DFT results

[r²SCAN on r²SCAN+rVV10 geometries] hydroxylated (1̄11) surface of monoclinic HfO₂ (2.3 terminal OH/nm², 2.3 bridging OH/nm², 2.3 H₂O/nm²), adsorbed product of the step O-H* + ZrCp(NMe2)3 → O-Zr(C5H5)(NMe2)2* + HNMe2, 0.76 nm⁻² coverage (remark: the product may have lower forms): shift of the vacuum level by the adsorbate (relative to the adsorbate-free surface) = -0.12 eV
[optB88-vdW//rev-vdW-DF2] Al(N(CH3)2)2(EtCp) adsorbed on Al/Ru-terminated RuAl(110) (remark: the same calculation in rev-vdW-DF2 missed its lab check; an adsorbate's ring lies on the surface, and has nearly left its metal): adsorption energy (negative if bound) = -4.02 eV, formation energy (against Al(s), CH4(g), NH3(g) and H2(g)) = 5.97 eV
[HSE06 on r²SCAN geometries] a-In–Ga–Zn–O with cation ratio In:Ga:Zn = 3:1:1, O atom (bonded to 3 In and 1 Zn at 2.04 to 2.16 Å), quenched, defect-free, sample ID 7 (remark: such values missed their lab check; a learned potential made the glass): quadrupole coupling C_Q of ¹⁷O = 2.92 MHz
[r²SCAN+rVV10] α-cristobalite SiO₂(101) with single silanols (one OH per surface Si) at 4.9 per nm², reaction O-Fe(iPr-amd)* + H2O → O-Fe(OH)* + HiPr-amd (co-reactant's ligand exchange; following O-H* + Fe(iPr-amd)2 → O-Fe(iPr-amd)* + HiPr-amd; the grafted Fe is bonded to one O and one OH of the surface; iPr-amd = N,N'-diisopropylacetamidinato), 1.63 nm² surface cell: H-N distance at the transition state (a bond that the reaction forms) = 1.50 Å, Fe-O distance at the transition state (a bond that the reaction forms) = 2.17 Å, O-H distance at the transition state (a bond that the reaction breaks) = 1.07 Å, Fe-N distance at the transition state (a bond that the reaction breaks, shorter of two) = 2.00 Å, Fe-N distance at the transition state (a bond that the reaction breaks, longer of two) = 2.51 Å, lower bound on the transition state's imaginary frequency = 46 cm-1
[rev-vdW-DF2] the reaction Ir(CH2CHCHCH2)* + O* → Ir(CH2CHCHCH)* + OH* on Ir(100) (remark: this method puts whole depositions too far uphill): reaction energy (each species adsorbed separately) = -0.13 eV
[HSE06 on r²SCAN+rVV10 geometries] rock salt ZnO with Ga on 8.33% of the cation sites and compensating vacancies on 4.17% of the cation sites, stress-free, one quasi-random Zn42Ga4O48 cell (remark: the same calculation in r2SCAN+rVV10 missed its lab check): energy relative to the wurtzite phase = 211.0 meV per formula unit
[r²SCAN+rVV10//rev-vdW-DF2] solid Hf(C11H20N3)(iPr-guan)(NMe2)2 (C11H20N3 has SMILES CC(C)(C)n1ccn(C(C)(C)C)c1=[N-]), molecular crystal, s.g. P212121, 4 f.u. per primitive cell, hypothetical, titanium-analogue packing (remark: the same calculation in rev-vdW-DF2 missed its lab check on differences between like compounds): static sublimation energy (no vibrations) = 153.5 kJ/mol, sublimation enthalpy at 298 K (estimated as the static energy minus 2RT) = 148.6 kJ/mol
[RPBE//rev-vdW-DF2] step from cyclo[CCHCHCHCHCH]* and O* (initial state) to cyclo[CCCHCHCHCH]* and OH* (final state) on the Rh(100) facet (remark: not checked against measurements): reaction energy (each species adsorbed separately) = -0.35 eV
[ωB97X-D3(BJ)] gas-phase ligand-exchange reaction SiBr₄ + GeH₄ → SiHBr₃ + GeH₃Br: Si-Br distance (reacting bond in the first reactant) = 2.18 Å, Si-Br Mayer bond order (reacting bond in the first reactant) = 1.26, Hirshfeld charge on the Si in the first reactant = 0.25 e, Ge-H distance (reacting bond in the second reactant) = 1.53 Å, Ge-H Mayer bond order (reacting bond in the second reactant) = 0.96, Hirshfeld charge on the Ge in the second reactant = 0.24 e
[r²SCAN on HSE06 geometries] β-gallia [C2/m, monoclinic], Zn at the Ga position next to C at the O position, charge 0, spin 1/2, on the Ga site with 4 O at a mean 1.84 Å and the O site with 3 Ga at a mean 1.87 Å, about C1 symmetry, nucleus: C with 1 O at 1.46 Å, 2 Ga at 1.99 to 2.00 Å and 1 Zn at 2.15 Å, part of the defect and with the most spin: net spin on the atom (in its Voronoi cell) = 0.637 electrons
[transition-state theory on ωB97M-V//PBE0-D3(BJ)] gas-phase reaction Sc(OtBu)3 + NH3 → Sc(NH2)(OtBu)2 + tBuOH (remark: not checked against measurements; the saddle lies below the separated products; the reactants first form a complex; the barrier from the reactants' complex may be much higher): log10 of the rate per molecule in s⁻¹ under 100 Pa of the co-reactant (200 °C) = -0.5, log10 of the rate per molecule in s⁻¹ under 100 Pa of the co-reactant (300 °C) = 1.0, log10 of the rate per molecule in s⁻¹ under 100 Pa of the co-reactant (400 °C) = 2.0
[RPBE on r²SCAN+rVV10 geometries] single Pt adatom on free-standing pristine monolayer 1H-WSe₂ under 6% biaxial tensile strain (remark: not checked against measurements): barrier to pass through the sheet from its deepest site = 1.00 eV
[RPBE on r²SCAN geometries] Rh on Ta's site in amorphous TaN, mean over sites (remark: not checked against measurements; a learned potential made the glass; only 1 site gave a value; sites were chosen for an easy hop of the host's atom): activation energy of the vacancy hop relative to Ta's own (barrier difference less binding) = -1.07 eV
[r²SCAN+rVV10] H/Si(100)-(2×1) at 1 ML coverage (one H on each dimerized Si), band of the Si-H stretch of SiH bonded to three Si (the lower in wavenumber of 2 such; one mode per cell) at the reacting site after the step Si-H* + Mo(NtBu)2(NMe2)2 → Si-Mo(NtBu)2(NMe2)* + HNMe2, cell area 1.2 nm² (remark: the product may have lower forms): harmonic wavenumber = 2139 cm-1, anharmonic wavenumber (Morse estimate) = 2057 cm-1, harmonic wavenumber with D in place of H = 1538 cm-1
[LAK on r²SCAN geometries] Zn₂SnO₄ (P₄₁₂₂) with 6.25% Ti substitution for Zn (1.5×10²¹ cm⁻³), dopants: neutral and periodic, site neighbors: 6 O, lattice: undoped r2SCAN, site symmetry: 2, SOC: off (remark: not checked against measurements): shift of the valence band edge on doping (aligned at the host's cores) = -0.092 eV, spectral weight kept by the valence band edge = 87 %, share of the valence band edge on Ti = 0.2 %, spin splitting of the valence band edge (minority minus majority) = 0.001 eV, shift of the conduction band edge on doping (aligned at the host's cores) = 0.000 eV, spectral weight kept by the conduction band edge = 97 %
[r²SCAN on HSE06 geometries] monoclinic zirconium oxide [P2₁/c, monoclinic], N at the O position next to N at the O position, charge -1, spin 1/2, on the O site with 4 Zr at a mean 2.21 Å and the O site with 4 Zr at a mean 2.21 Å, about Ci symmetry, nucleus: Zr with 6 O at 2.05 to 2.30 Å and 1 N at 2.18 Å, 2.18 Å from the atom with the most spin, mean of 2 alike (remark: this charge is never the stable one; the isotropic part lacks core polarization; in a test radical the isotropic part was over 25% off the all-electron value): axial ⁹¹Zr hyperfine coupling b (A∥ = a + 2b) = -2.69 MHz